Crystal	Space group	Theory	Result
C8H6N2O2	P-1, no. 2	r2SCAN+rVV10 shifted to the HSE06 gap	n (λ = 589 nm, E at 28° to a) 1.54; n (λ = 589 nm, E at 11° to b) 1.99; principal index of refraction at λ = 589 nm with vibration direction 14° from c 2.71
Au4Ag3Pd4	Immm, no. 71	r²SCAN	lightness (L*) 80; a* (CIELAB colour) 1; CIE b* 2; colour coordinate C* (CIELAB) 2
YTmK2O4	P2/m, no. 10	r²SCAN	effective mass of holes in the b direction 1.6 m₀; a-axis hole mass mh,a 1.6 m₀; out-of-plane hole effective mass (⊥ ab) 6.9 m₀
ZnMoHf2	P4/mmm, no. 123	r²SCAN	Fermi-level DOS including spin-orbit effects 0.81 per eV per atom